Computed values

interstitial H at the metastable form of the coincidence interface of IrAl(110) with O-terminated α-quartz SiO2(0001), 1.27 nm² of interface per solute atom, surface cell ratio 10:6, relative rotation 0°, residual SiO2 strain 1.4% / -0.6%; r2SCAN meta-GGA (remark: not checked against measurements; an idealized interface, with no sites tried inside the SiO2; the partner has distorted; the clean interface may be only metastable; the host has moments that may be an artifact; the fracture surfaces are metastable; the conductor would break within itself first; the bare oxygen-rich face may have a lower form); free surface segregation energy, bulk IrAl interstitial site → IrAl fracture surface (negative when surface-bound): -2.83 eV